Simulation summary

When the (101) facet of Cs2GeCl4Br2 [I4/mmm] (slab thickness = 11.9 Å) is calculated with LDA (remark: doubtful: it includes the strain energy of another functional's geometry), the surface formation energy is 0.11 J m⁻². We ran r²SCAN on a neutral B vacancy (V_B) in cubic perovskite ScRh3B (35-atom supercell, elemental reference states) and found that its formation energy E_f is 1.01 eV. We ran PET-OMat-S (machine-learned potential) on Cl replacing Se (Cl_Se) in TaW3S6Se2 [Pmm2] (on 1 of 4 sublattice sites) (remark: doubtful: it includes the strain energy of another functional's geometry) and found that its substitutional energy is -0.53 eV. When ordered Hf0.25Ti0.75Se2 [P-3m1] is calculated with PET-OMAD-S (machine-learned potential) (remark: doubtful: it includes the strain energy of another functional's geometry), the excess enthalpy over a mechanical mixture of P-3m1 HfSe2 and P-3m1 TiSe2 is 13.50 meV per atom. When TaNb2Mo5 [I4/mmm] is calculated with r²SCAN, the mean density of states in a window of roughly ±0.2 eV centred on EF is 0.513 states/eV per atom. We ran HSE06 on As replacing Bi (As_Bi) in Pt5GaBi [P4/mmm] (on 1 of 4 sublattice sites) and found that its substitutional energy is -0.23 eV. When Hf2TiVO8 [Pmmm] is calculated with N12-SX (remark: doubtful), the theoretical widest gap in the density of states around EF is 2.538 eV. We ran PBEsol on the (100) facet of Sr2In3Bi2 [C2/m] (slab thickness = 16.8 Å) and found that its mean density of states in a window of roughly ±0.2 eV centred on EF is 0.464 states/eV per atom.